Computed values

1. AuBiO2 in No. 166: r2SCAN number of electrons in occupied 6s states per Bi atom 1.8, bismuth 6s band centre (filled states only, valence band top at zero) -9.27 eV, number of electrons in occupied 6p states per Bi atom 1.3, bismuth 6p band centre (filled states only, valence band top at zero) -4.73 eV, number of electrons in occupied 5d states per Au atom 9.5, gold 5d band centre (filled states only, valence band top at zero) -2.55 eV
2. CrNa2CsS4 in No. 121: r2SCAN+rVV10 shifted to the HSE06 gap ordinary refractive index at 589 nm 2.52, RI at 589 nm (along c) 2.24
3. Bi2Ca3 in No. 167: r2SCAN+rVV10 computed E_g^dir 1.23 eV, computed E_g^SOC 0.94 eV
4. AlAg2La5 in No. 140: r2SCAN formation enthalpy -0.23 eV atom⁻¹